Computed values

At the r2SCAN level, a freestanding 0.62-nm-thick (111)-oriented thin film of NiSi<sub>2</sub> (Fm-3m) (atomic layers: 6, termination: Si on Ni (both surfaces), as-cut outer layer spacing: 0.78 Å) (remark: a slightly lower magnetic state may exist) shows a density of states at the Fermi level of 0.700 states/(eV atom).
At the PBEsol on rescaled r²SCAN geometries level, a freestanding 0.75-nm-thick (101)-oriented thin film of Mo<sub>2</sub>N (I4<sub>1</sub>/amd) (12-layer slab, Mo-terminated on both sides, surface layer 0.94 Å above the next Mo/N layer before relaxation) shows a density of states at the Fermi level of 0.700 states/(eV atom).
According to RPBE on rescaled r²SCAN geometries, a freestanding 1.86-nm-thick (100)-oriented thin film of Au (Fm-3m) (9-layer slab) has a density of states at the Fermi level of 0.299 states/(eV atom).
At the LDA on PBEsol geometries level, structurally amorphous Mo<sub>65</sub>P<sub>35</sub> (melt-quench model) (remark: a learned potential made the glass) shows a density of states at the Fermi level of 0.69 states/(eV atom).
At the LDA on PBEsol geometries level, randomly placed C atoms on Si sites in WSi2 (I4/mmm) (12.2 per 100 lattice sites, or 18% of the Si sites) (remark: the lattice partly rebuilt itself on relaxing; a cell changed shape, which a film might not allow; some light atoms bonded to each other) shows a density of states at the Fermi level of 0.31 states/(eV atom).
According to PBEsol, randomly located titanium vacancy defects (V_Ti) in TiN (Fm-3m) (Ti-site fraction 24%, overall site fraction 12.0/100) has a density of states at the Fermi level of 0.11 states/(eV atom).
At the RPBE on rescaled r²SCAN geometries level, a freestanding 1.89-nm-thick (111)-oriented thin film of Al<sub>3</sub>Sc (Pm-3m) (8-layer slab) shows a density of states at the Fermi level of 0.396 states/(eV atom).
According to r2SCAN, a free-standing 1.16 nm diameter [10-10] nanowire of Os (P63/mmc) (36 atoms per repeat) (remark: magnetic here, unlike the bulk, perhaps spuriously; functionals differ widely on its moments) has a density of states at the Fermi level of 0.712 states/(eV atom).